First-principles data

We ran transition-state theory on r²SCAN+rVV10 (no better than guessing on published processes) on the initial uptake of tetrakis(dimethylamido)titanium after the inhibitor (dimethylamino)trimethylsilane (100 Pa; a layer with a one-molecule gap in each cell wherever it stays) on bare Ru(0001) surface relative to amorphous TiO2 with 4.1 OH nm⁻² (precursor pressure of 10 Pa) (remark: this method missed its lab check on sticking probabilities; first steps on ideal surfaces, not a film's selectivity; one patch of a glass that a learned potential made; this approach missed its lab check on selectivity; uptake on Ru(0001) may be too high; uptake on TiO2 may be too high) and found that its log10 of the uptake rate ratio of Ru(0001) to TiO2 at 150 °C is 0.0, its log10 of the uptake rate ratio of Ru(0001) to TiO2 at 250 °C is 0.3 and its log10 of the uptake rate ratio of Ru(0001) to TiO2 at 350 °C is 1.3.